Calculated properties

| Compound | System | Method | Remark | Cu 2p3/2 BE (vs. EF, one-point calibration to experiment) [eV] | ΔEB(Cu 2p3/2) relative to the substrate line [eV] |
|---|---|---|---|---|---|
| adsorbate-free Cu (111) facet | surface Cu atom (bonded to 9 Cu, and to Nb of the adsorbate; level with the adsorbate-free surface's top heavy atom) beside intact adsorbed NbF5, adsorbed at an areal density of 1.14/nm² | PBEsol ΔSCF on r²SCAN+rVV10 geometries | its lab check passed, but had no case like this | 932.70 | -0.11 |